Computed values

Ru4Rh3 (P63/m), (0001) surface, 6.4 Å film / LDA (remark: doubtful: it includes the strain energy of another functional's geometry) / γ$_{surf}$: 3.1 J m⁻²
GaNiRuMn(110) (F$\bar{4}$3m), 8.3 Å film / r2SCAN / γ$_{surf}$: 2.0 J m⁻²
inverse perovskite Sr$_3$GeO(100) (Pnma), 10.6 Å film / r2SCAN / γ$_{surf}$: 0.6 J m⁻²
V5Ir (Cmmm), (010) surface, 6.2 Å film / PET-MAD-S 1.6 (machine-learned potential) / γ$_{surf}$: 3.3 J m⁻²
Al$_2$GaNi$_4$Y(10$\bar{1}$0) (R$\bar{3}$m), 3.5 Å film / r2SCAN / γ$_{surf}$: 1.8 J m⁻²
SnCa$_2$Ba(001) (Cmcm), 4.5 Å film / PBEsol / γ$_{surf}$: 0.6 J m⁻²
BiMgCa(100) (I4/mmm), 4.5 Å film / PBEsol / γ$_{surf}$: 0.7 J m⁻²
BiMg$_8$(100) (I4/mmm), 9.7 Å film / PET-OMat-S (machine-learned potential) / γ$_{surf}$: 0.6 J m⁻²